Computed values

Crystal; Case; Method; Remark; Overall reaction energy, products separated [eV]; ΔEr to the adsorbed product state, prior to desorption [eV]; ΔE_des of the gaseous product [eV]
otherwise H-covered Si(001)-2×1; reaction CH3* + H* → CH4(g) (recombinative desorption) at the two atoms of one dimer (Ge-CH3 and Ge-H), 2.36 nm² cell; RPBE//r²SCAN+rVV10; not checked against measurements; 0.54; 0.63; -0.09